Calculated properties

| crystal | space group | case | theory | remark | result |
|---|---|---|---|---|---|
| cubic bismuth gallium oxide (Bi<sub>3</sub>Ga<sub>5</sub>O<sub>12</sub>) | Ia-3d, cubic | sodium interstitial defect | r²SCAN, against HSE06's band edges | - | donor ionization energy 0.97 eV; acceptor ionization energy 3.45 eV; trap depth of the deepest defect level, relative to the nearest band edge 0.97 eV |
| Ag2InGaTe2Se2 | C2 | interstitial N | r²SCAN+rVV10, against HSE06's band edges | - | donor ionization energy 0.85 eV; trap depth of the deepest defect level, relative to the nearest band edge 0.30 eV |
| cubic lanthanum gallium oxide (La<sub>3</sub>Ga<sub>5</sub>O<sub>12</sub>) | Ia-3d, cubic | hydrogen interstitial defect | r²SCAN, against HSE06's band edges | - | donor ionization energy 0.92 eV; acceptor ionization energy 3.85 eV; trap depth of the deepest defect level, relative to the nearest band edge 0.92 eV; formation energy of H_i⁺ at the VBM relative to H<sub>2</sub> gas -2.10 eV |
| h-BN | P63/mmc | Mn on B's site | r²SCAN+rVV10, against HSE06's band edges | - | donor ionization energy 3.33 eV; acceptor ionization energy 3.53 eV; trap depth of the deepest defect level, relative to the nearest band edge 2.19 eV; photon energy ħω_max at the maximum of the defect emission band 2.83 eV; classical barrier for nonradiative carrier capture 4.06 eV |
| ZnBe2Se3 | Cc | Sn on Se's site | r²SCAN, against HSE06's band edges | - | donor ionization energy 2.32 eV |
| Ge4SeS3 | P-1 | Al on Ge's site | r²SCAN+rVV10, against HSE06's band edges | - | donor ionization energy 0.94 eV; acceptor ionization energy 0.86 eV; trap depth of the deepest defect level, relative to the nearest band edge 0.77 eV |
| In<sub>2</sub>Te<sub>5</sub>(I) | - | aluminum interstitial defect | a hydrogen-like model (on r²SCAN+rVV10's band mass) | a hydrogen-like estimate | donor ionization energy 0.01 eV |
| monoclinic bismuth selenide (Bi<sub>2</sub>Se<sub>3</sub>) | C2/m, monoclinic | copper interstitial defect | a hydrogen-like model (on r²SCAN+rVV10's band mass) | a hydrogen-like estimate | donor ionization energy 0.00 eV |
| orthorhombic mercury zinc sulfide (HgZn<sub>3</sub>S<sub>4</sub>) | Pmn2<sub>1</sub>, orthorhombic | sodium substitutional on zinc | r²SCAN, against HSE06's band edges | - | donor ionization energy 1.97 eV; acceptor ionization energy 0.45 eV; trap depth of the deepest defect level, relative to the nearest band edge 0.45 eV |
| β-FeP<sub>4</sub> | - | aluminum interstitial defect | a hydrogen-like model (on r²SCAN's band mass) | a hydrogen-like estimate | donor ionization energy 0.03 eV |
| rhombohedral Zn<sub>4</sub>SeS<sub>3</sub> | R3m, rhombohedral | nitrogen interstitial defect | r²SCAN, against HSE06's band edges | - | donor ionization energy 2.00 eV; acceptor ionization energy 1.87 eV; trap depth of the deepest defect level, relative to the nearest band edge 0.85 eV |
| triclinic indium gallium oxide (InGa<sub>7</sub>O<sub>12</sub>) | P-1, triclinic | nitrogen substitutional on oxygen | r²SCAN, against HSE06's band edges | - | donor ionization energy 2.46 eV; deepest-level depth for N 1.48 eV; acceptor ionization energy 3.07 eV |
| monoclinic BeGeAsP | Cc, monoclinic | osmium substitutional on germanium | r²SCAN, against HSE06's band edges | - | donor ionization energy 1.36 eV; acceptor ionization energy 1.35 eV; trap depth of the deepest defect level, relative to the nearest band edge 0.04 eV |
| N3S3F3 | R-3 | Sb on S's site | r²SCAN+rVV10, against HSE06's band edges | - | donor ionization energy 2.89 eV; trap depth of the deepest defect level, relative to the nearest band edge 2.58 eV; photon energy ħω_max at the maximum of the defect emission band 2.24 eV; classical barrier for nonradiative carrier capture 1.26 eV |
| α-As<sub>4</sub>S<sub>4</sub> | - | silicon substitutional on arsenic | r²SCAN+rVV10, against HSE06's band edges | - | donor ionization energy 1.38 eV; acceptor ionization energy 1.78 eV; trap depth of the deepest defect level, relative to the nearest band edge 1.16 eV |
| TiS3 | P21/m | interstitial Li | a hydrogen-like model (on r²SCAN+rVV10's band mass) | a hydrogen-like estimate | donor ionization energy 0.09 eV; trap depth of the deepest defect level, relative to the nearest band edge 0.09 eV |
| 2H-SiC | P6<sub>3</sub>mc, hexagonal | copper interstitial defect | r²SCAN, against HSE06's band edges | - | donor ionization energy 0.20 eV; trap depth of the deepest defect level, relative to the nearest band edge 0.20 eV |
| rhombohedral lithium scandium selenide (LiScSe<sub>2</sub>) | R-3m, rhombohedral | hydrogen interstitial defect | r²SCAN, against HSE06's band edges | - | donor ionization energy 0.73 eV; trap depth of the deepest defect level, relative to the nearest band edge 0.73 eV; acceptor ionization energy 1.27 eV; formation energy of H_i⁺ at the VBM 0.84 eV |
| TaNbO5 | Pnma | interstitial H | r²SCAN, against HSE06's band edges | - | donor ionization energy 0.56 eV; trap depth of the deepest defect level, relative to the nearest band edge 0.56 eV |
| tetragonal Ag<sub>2</sub>MgGeO<sub>4</sub> | I-4, tetragonal | hydrogen interstitial defect | a hydrogen-like model (on r²SCAN's band mass) | a hydrogen-like estimate | donor ionization energy 0.05 eV; trap depth of the deepest defect level, relative to the nearest band edge 0.05 eV |
| tetragonal Be<sub>2</sub>SnSiP<sub>4</sub> | I-4, tetragonal | magnesium interstitial defect | a hydrogen-like model (on r²SCAN's band mass) | a hydrogen-like estimate | donor ionization energy 0.04 eV; trap depth of the deepest defect level, relative to the nearest band edge 0.16 eV |
| bromellite (BeO) | - | cobalt interstitial defect | r²SCAN, against HSE06's band edges | - | donor ionization energy 3.35 eV; acceptor ionization energy 7.13 eV; trap depth of the deepest defect level, relative to the nearest band edge 3.66 eV |
| sinoite (Si<sub>2</sub>ON<sub>2</sub>) | - | selenium substitutional on nitrogen | r²SCAN, against HSE06's band edges | - | donor ionization energy 2.27 eV; acceptor ionization energy 4.33 eV; trap depth of the deepest defect level, relative to the nearest band edge 2.27 eV |
| alpha-BiNbO<sub>4</sub> | - | cobalt interstitial defect | r²SCAN, against HSE06's band edges | - | donor ionization energy 0.63 eV; acceptor ionization energy 3.71 eV; trap depth of the deepest defect level, relative to the nearest band edge 1.95 eV |
| stannite copper zinc germanium sulfide | - | niobium dopant on a germanium site | r²SCAN, against HSE06's band edges | - | donor ionization energy 0.76 eV; trap depth of the deepest defect level, relative to the nearest band edge 0.76 eV |
| alpha-Y<sub>2</sub>Si<sub>2</sub>O<sub>7</sub> | P-1, triclinic | zinc interstitial defect | r²SCAN, against HSE06's band edges | - | donor ionization energy 1.89 eV; acceptor ionization energy 5.24 eV; trap depth of the deepest defect level, relative to the nearest band edge 1.89 eV |
| orthorhombic indium sulfide (InS) | Pnnm, orthorhombic | zinc substitutional on indium | r²SCAN, against HSE06's band edges | - | donor ionization energy 1.58 eV; acceptor ionization energy 0.62 eV; trap depth of the deepest defect level, relative to the nearest band edge 0.62 eV; photon energy ħω_max at the maximum of the defect emission band 0.83 eV; classical barrier for nonradiative carrier capture 0.22 eV |
| tetragonal BaO<sub>2</sub> | - | phosphorus substitutional on oxygen | r²SCAN, against HSE06's band edges | - | donor ionization energy 2.13 eV; acceptor ionization energy 3.08 eV; trap depth of the deepest defect level, relative to the nearest band edge 1.69 eV; photon energy ħω_max at the maximum of the defect emission band 2.24 eV; classical barrier for nonradiative carrier capture 1.49 eV |
| orthorhombic zinc tantalum nitride (Zn<sub>2</sub>TaN<sub>3</sub>) | Cmc2<sub>1</sub>, orthorhombic | sulfur interstitial defect | r²SCAN, against HSE06's band edges | - | donor ionization energy 2.23 eV; acceptor ionization energy 2.76 eV; trap depth of the deepest defect level, relative to the nearest band edge 1.27 eV |
| tetragonal MgCdGe<sub>2</sub>As<sub>4</sub> | I-4, tetragonal | cadmium interstitial | r²SCAN+rVV10, against HSE06's band edges | - | donor ionization energy 0.23 eV; trap depth of the deepest defect level, relative to the nearest band edge 0.27 eV |
| orthorhombic bismuth aluminum oxide (Bi<sub>2</sub>Al<sub>4</sub>O<sub>9</sub>) | Pbam, orthorhombic | vanadium substitutional on bismuth | r²SCAN, against HSE06's band edges | - | donor ionization energy 2.11 eV; acceptor ionization energy 3.20 eV; trap depth of the deepest defect level, relative to the nearest band edge 1.98 eV |
| Mg2GeO4 | Fd-3m | interstitial Sn | r²SCAN, against HSE06's band edges | - | donor ionization energy 1.51 eV; acceptor ionization energy 5.10 eV; trap depth of the deepest defect level, relative to the nearest band edge 1.93 eV |